- amorphous SiO2 with a surface Si-CH3 density of 4.1 nm⁻², C atom (in C2H6Ga; bonded to 3 H and Ga; one of 2 alike) of reacted GaMe3 (split into C2H6Ga (on O) and CH3 (on Si)), adsorbed at a surface density of 0.69 × 10¹⁴ per cm²: HSE06 ΔSCF on r²SCAN+rVV10 geometries (remark: not checked against measurements; one small patch, and a learned potential made the glass; other products may be lower) C 1s core-level shift (CLS) referenced to C with 3 H and one Ga as bonded neighbors in the free TMGa molecule -0.16 eV